Calculated properties

At the harmonic transition-state theory on rev-vdW-DF2 level, the reaction CH3CH* → CH3* + CH* on Ir(211) (remark: this method missed its lab check on barriers) shows a log₁₀ of the forward rate constant k_f (s⁻¹) at 200 °C of 2.9, a log₁₀ of the forward rate constant k_f (s⁻¹) at 300 °C of 4.6, a log₁₀ of the forward rate constant k_f (s⁻¹) at 400 °C of 5.9 and a log10 of the reverse rate coefficient in s⁻¹ per surface site at 300 °C, for unit coverages of the reacting species of 1.3.
According to harmonic transition-state theory on r2SCAN+rVV10//rev-vdW-DF2, splitting of chemisorbed SiH3OCH3 into adsorbed SiH2OCH3 and a hydrogen adatom on Si-terminated TaSi2(10-12) (remark: the same calculation in rev-vdW-DF2 missed its lab check on barriers) has a log₁₀ of the forward rate constant k_f (s⁻¹) at 200 °C of 12.0, a log₁₀ of the forward rate constant k_f (s⁻¹) at 300 °C of 12.1, a log₁₀ of the forward rate constant k_f (s⁻¹) at 400 °C of 12.1 and a log₁₀ of the surface reaction probability per collision from the gas phase at 300 °C of 0.0.
According to RPBE//rev-vdW-DF2, the reaction RuCl4* + H* → RuCl3* + HCl* on Ru(0001) (remark: this method puts whole depositions too far uphill) has a Δ_rE for separately adsorbed species of 1.67 eV.
At the transition-state theory on r2SCAN+rVV10 level, the reaction N (adatom) + Ge (top layer) → N (top layer) + Ge (adatom) (an adatom's exchange into the top layer) on clean Ge(001)-2×1 (2.56 nm² cell) (remark: not checked against measurements) shows a log10 of the rate coefficient in s⁻¹ for the barrier crossing out of an intermediate at 300 °C of 9.2, a log10 of the rate coefficient in s⁻¹ for the barrier crossing out of an intermediate at 400 °C of 9.7 and a log10 of the rate coefficient in s⁻¹ for the barrier crossing out of an intermediate at 500 °C of 10.1.
According to DFT-r2SCAN, TaN (Fm-3m) (in shear on (001) along [110], other stresses relaxed) (remark: in r2SCAN the structure is unstable, or nearly so, even before it's strained) has a strain along the plane normal under 1.4% shear of 0.0 %, a strain along the plane normal under 3.5% shear of 0.0 %, a strain along the plane normal under 7% shear of 0.0 %, a strain along the plane normal under 10.5% shear of 0.1 %, a strain along the plane normal under 14% shear of 0.2 % and a strain along the plane normal under 15.8% shear of 0.2 %.
According to DFT-HSE06, near-interfacial V_O in an amorphous Al2O3/InGaZn4O7 bilayer, both layers amorphous (a-InGaZn4O7 side, 1.0 Å from interface 1, local coordination 1 Al + 2 Ga + 1 Zn, Fermi level at the valence band maximum of a-InGaZn4O7, O2 molecule reference) (remark: one site in one model; not converged with the cell's size; not checked against measurements) has an E^f (q = +1) of 2.38 eV and an E^f (q = 0) of 4.26 eV.
At the ωB97M-V without VV10//ωB97X-D3(BJ) level, gaseous Ru(CO)4(NH3) (name: amminetetracarbonylruthenium) (remark: not checked against measurements) shows an electronic contribution to the mean static polarizability of 16.6 Å^3.
According to transition-state theory on r2SCAN+rVV10, the reaction Ru(tmm)(CO)3 → Ru(tmm)(CO)2* + CO (Ru(tmm)(CO)3 = tricarbonyl(trimethylenemethane)ruthenium) at a full inhibitor layer of bis(dimethylamino)dimethylsilane (bound by SiMe2(NMe2)2 + H* → SiC4H12N* + C2H7N; 3.1 per nm²) on amorphous Ta2O5 with 4.7 OH per nm² (1.27 nm² cell, gas at 10 Pa) (remark: not checked against measurements; from a constrained structure, not a true saddle; one patch of a glass that a learned potential made; the slab has a lower form; with estimated vibrations) has a log10 of the prefactor of the reaction from the adsorbed state in s⁻¹ at 250 °C of 12.8 and a log10 of the forward rate constant from the adsorbed state (s⁻¹) at 250 °C of -28.3.
At the optB88-vdW//rev-vdW-DF2 level, atomic Rh adsorbed on Rh(111) precovered with 15.9 Si per nm² (1.01 nm² cell) (remark: the same calculation in rev-vdW-DF2 missed its lab check on clean surfaces) shows a ΔE_form vs. Rh(s) of -0.39 eV and a change in E_ads with respect to the pristine surface (positive = less strongly bound) of -1.86 eV.
According to r2SCAN+rVV10, anatase TiO2 with 1 Gd for Ti and 1 Ta for Ti in 8 formula units (lowest arrangement found, stress-free, space group P1, the ideal anatase cell's axes a ≤ b) (remark: not checked against measurements) has a lattice parameter a of 3.780 Å, a cell parameter along the b axis of 3.841 Å, a cell length c of 10.180 Å, a unit-cell volume per formula unit (V/Z) of 36.95 Å^3 and a maximum absolute deviation of the lattice angles α, β, γ from 90° of 0.6 deg.
According to rev-vdW-DF2 with HSE06 band edges, C on Se's site in As2Se3 (C2/m) (on the 4i site with 3 As neighbours at a mean 2.64 Å, with the pure elements as reservoirs) (remark: a lower state may be missing; not checked against measurements) has a formation energy for E_F in the middle of the band gap of 3.77 eV and a most stable charge state with the Fermi level at midgap of -2 e.
According to HSE06 on r2SCAN+rVV10 geometries, polar orthorhombic (Pca21) Hf0.5Zr0.5O2 with Gd on 6.25% of the cation sites and compensating vacancies on 1.56% of the O sites ((111) film at 0% biaxial strain, one quasi-random Hf15Zr15Gd2O63 cell, uniform polarization reversal with the polar and spacer layers swapping roles) (remark: 4f levels left out) has a computed energy gap (at the transition state) of 5.18 eV.